crystal, space group, case, theory, remark, relative energy vs. the C2/m polymorph [meV atom⁻¹]
In4Bi, P-3m1, -, TM, doubtful: it includes the strain energy of another functional's geometry, 11.61
Zr2PdSi2, Immm, -, LDA, doubtful: it includes the strain energy of another functional's geometry, 9.60
indium(III) antimonide (InSb), "Cmcm, #63", -, PET-MAD-S 1.6 (machine-learned potential), -, -172.3
Sn2Cu2Ca, "Cmcm, #63", -, LDA, doubtful: it includes the strain energy of another functional's geometry, 45.27
SbSe2, "Pa-3, #205", -, revTPSS, doubtful: it includes the strain energy of another functional's geometry, 227.2
niobium ditelluride (NbTe2), "Pa-3, #205", -, PET-MAD-S 1.6 (machine-learned potential), doubtful: it includes the strain energy of another functional's geometry, 354.3
SbS2, "C2/m, #12", started as C2, rev-vdW-DF2, -, 0.71
Mo3Ta4, "R3m, #160", -, RPA@r2SCAN, -, 56.30